A Ga atom (bonded to 5 O; 3.52 Å from the defect) at an O vacancy (charge 0; the missing O was bonded to 3 In and 1 Zn; nearest metals In at 1.4 Å, In at 2.0 Å, In at 2.7 Å, Zn at 2.7 Å and Ga at 3.1 Å) in amorphous InGaZnO4 generated with a cooling rate of 3 K/ps was studied in DFT-r2SCAN (remark: not checked against measurements; a learned potential made the glass; it may ionize in a larger cell; with the core hole its sign may differ), where its initial-state chemical shift of the Ga 1s binding energy from its mean in the defect-free film equals -0.07 eV and its initial-state Ga 1s core-level binding energy shift relative to the same atom in the defect-free structure equals -0.06 eV.

Within PBE0-D3(BJ), gaseous Ru(tfac)2 (tfac: trifluoroacetylacetonato) is found to have a singlet–triplet energy difference E(S) − E(T) of 61.4 kJ mol⁻¹.